DFT results

Formula	Space group	Method	Remark	Result
Ge1 Hf1 N4 Pb2	Cm	CAM-B3LYP	-	theoretical band gap 5.33 eV
Ba1 Bi2 Sr2	P-3m1	PBEsol	doubtful: it relaxed to a cell whose proportions differ from the given one's by over 8%	compression modulus 26 GPa